1. CoRhSe₄ (P2/m, monoclinic): HSE06 theoretical Eg 0.0 eV
2. PaHBr₂ (R3m, rhombohedral): HSE06 theoretical minimum direct band gap 0.20 eV